Computed values

Compound  Space group  Theory  Result
orthorhombic KNa$_{3}$Cd$_{2}$Bi$_{2}$O  Immm, No. 71  r2SCAN+rVV10  cell volume per atom 24 Å³/atom
monoclinic chromium titanium oxide Cr$_{2}$TiO$_{6}$  P2$_{1}$, No. 4  r2SCAN+U  net spin moment 0.4 μ_B/atom
VCu2Bi  P-3  r2SCAN+rVV10  crystallographic density D$_{x}$ 9.00 g/cm3; energy above the convex hull of competing phases 52 meV atom⁻¹; cohesion energy 3.90 eV atom⁻¹; DOS at E$_{F}$ 0.44 per eV per atom
hexagonal Mg$_{3}$B$_{2}$N$_{4}$  P$\bar{6}$, No. 174  DFT (r2SCAN)  formation enthalpy -0.9 eV atom⁻¹